DFT results

Task: estimate the r2SCAN result for Sc2Si (space group No. 140).
Answer: density 3.201 g/cm³, mean distance to the nearest neighbour 2.811 Å, lattice constant a 6.657 Å, lattice constant c 5.526 Å and mean distance from the Sc site to its 15 nearest neighbours 3.272 Å

Q: What does r²SCAN+D3(BJ)-ATM give for Ag2PdLa (space group No. 160)?
A: The volume is 22.1 Å³/atom.

Task: estimate the HSE06 result for HfSc2N (space group No. 71).
Answer: density of states within about 0.2 eV of the Fermi level 0.481 states/eV per atom and mean Fermi velocity 3.815 10⁵ m/s

Task: estimate the PBEsol result for KAuS2 (space group P4/mbm) (remark: without LO-TO splitting).
Answer: highest zone-center phonon frequency 329 cm-1

Q: What does BLYP give for VLi2NaO4 (space group No. 121)?
A: The mean electron effective mass is 2.18 m_e.

Q: What does MACE-MPA-0 (machine-learned potential) give for CdPb4STe4 (space group No. 166) (+3% uniaxial strain parallel to [1-100]) (remark: without LO-TO splitting)?
A: The highest zone-center phonon frequency is 208 cm-1.

Task: estimate the GW (G0W0 from HSE06) result for InBa2O3Br (space group No. 129) ((001) in-plane biaxial strain of -1%).
Answer: calculated band gap 3.70 eV

Task: estimate the HSE06 result for OsThH6 (space group No. 166) (pressurized to 2 GPa) (remark: without LO-TO splitting).
Answer: highest zone-center phonon frequency 2141 cm-1

Q: What does HSE06 give for GaCo3Sc2 (space group No. 166)?
A: The calculated band gap is 0.00 eV.

Task: estimate the LDA result for SiC2N4 (space group No. 224).
Answer: calculated band gap 4.23 eV

Q: What does r²SCAN50 give for ZrSn3S7Se (space group P3m1) (+2.25% shear strain between [11-20] and [1-100])?
A: The calculated smallest direct gap is 4.329 eV.

Q: What does r²SCAN+SOC give for ordered Ba0.5Ca0.5AgAs (space group No. 164) ((11-20) in-plane biaxial strain of -1%)?
A: The energy relative to the unstrained cell is 1.692 meV/atom and the mean in-plane stress, positive in tension is -1.111 GPa.

Q: What does PBEsol give for ZnBe3S3Te (space group No. 160)?
A: The calculated band gap is 1.45 eV.

Q: What does PBEsol give for AgPdLaMg (space group No. 160)?
A: The resistivity times mean free path, ρλ (mean over directions) is 14.89 10⁻¹⁶ Ω m², the resistivity times mean free path, ρλ (in the basal plane) is 11.85 10⁻¹⁶ Ω m², the resistivity times mean free path, ρλ (along c) is 30.60 10⁻¹⁶ Ω m², the Poisson's ratio (Hill average) is 0.323, the longitudinal speed of sound in a polycrystal is 3.819 km/s and the transverse speed of sound in a polycrystal is 1.953 km/s.

Q: What does vdW-DF2 give for CaRhCu4 (space group F-43m) (remark: doubtful: it includes the strain energy of another functional's geometry)?
A: The formation energy is -0.15 eV/atom.

Q: What does HISS+SOC give for Ta4AlW5 (space group P4/mmm)?
A: The volume is 16.5 Å³/atom.